DFT results

cubic lanthanum aluminate, +2.4% biaxial strain in the (001) plane, other dimensions held by PBE (remark: without LO-TO splitting) → top optical phonon 640 cm⁻¹
InGa7Se8 (space group #156) by r²SCAN+rVV10 → mean electron mass 0.14 electron masses